| compound | theory | remark | result |
|---|---|---|---|
| a-As0.32Se0.68 | r2SCAN+rVV10 | a learned potential made the glass | density 4.348 g/cm³; Young's modulus 13.8 GPa; mean coordination 2.33; mean bond length 2.415 Å; formation energy -0.0147 eV/atom |
| a-Si-C (9 at.% C, balance Si, mass density 2.458 g cm⁻³) | r2SCAN+rVV10 | a learned potential made the glass | Young's modulus 132 GPa; mean bond length 2.277 Å; formation energy 0.274 eV/atom; pressure 0.68 GPa |
| a-Zr0.54Ta0.27Ti0.19O2.13 | r2SCAN+rVV10 | a learned potential made the glass | density 5.952 g/cm³; Young's modulus 114 GPa; mean coordination of the cations 6.10; mean bond length 2.060 Å; formation energy -3.40 eV/atom |
| a-Ti0.87Ta0.08Ge0.05O2.04 | r2SCAN with HSE06's shift | a learned potential made the glass | calculated Tauc gap 4.04 eV; refractive index at 633 nm 2.388 |